First-principles data

formula & symmetry & case & theory & remark & result \\
\hline
Sr10Nb6O25 & P-6 & - & r2SCAN+rVV10 & - & density ρ 4.32 g/cm3; energy relative to competing phases 108 meV atom⁻¹; cohesion energy 6.35 eV/atom \\
Cu3TiO4 & P2/m & - & r2SCAN+U+rVV10 & - & ΔEf -1.59 eV/atom \\
As3S4Cl & Pmn21 & - & r2SCAN & - & density ρ 2.84 g/cm3; energy relative to competing phases 8 meV atom⁻¹; cohesion energy 2.99 eV/atom \\
PbTlSbO6 & P312 & - & r2SCAN & - & calculated electronic band gap 0.00 eV \\
FeMnSi2(100) & P21 & - & r2SCAN & - & surface energy σ 1.94 J/m² \\
MnSi15N32 & R-3 & - & r2SCAN & the magnetic order is undecided & net magnetic moment μ 0.06 μ_B/atom \\
InBaGe4N7 & P63mc & - & r2SCAN & - & calculated electronic band gap 1.91 eV \\
Pt7Ni2(017) & Immm & - & r2SCAN & - & surface energy σ 1.67 J/m² \\
CaAgReO5 & P4/nmm & - & r2SCAN & - & calculated electronic band gap 1.65 eV \\
CeNi16Si7O32 & P-43m & - & r2SCAN+U & - & ΔEf -2.06 eV/atom \\
lithium bicarbonate & P21/c & - & r2SCAN+rVV10 & - & density ρ 2.32 g/cm3; energy relative to competing phases -16 meV atom⁻¹; cohesion energy 5.02 eV/atom \\
Zr6Sc3K2O6N6 & Cm & - & r2SCAN & - & volume per atom 13.5 Å^3/atom \\
SnGa2ZnN4(110) & Cmc21 & - & r2SCAN & - & VBM depth below vacuum 5.70 eV \\
IrRu & P4/nmm & - & r2SCAN & - & shear modulus G 237 GPa; Young's modulus of elasticity 582 GPa \\
MnCuS2(112) & I-42d & - & r2SCAN & - & surface energy σ 0.57 J/m² \\
barium orthoplumbate(010) & Cmce & slab: large & the study of adsorption in HSE06 (starting from r2SCAN's structures) & - & E_ads of CO (HSE06) -0.69 eV \\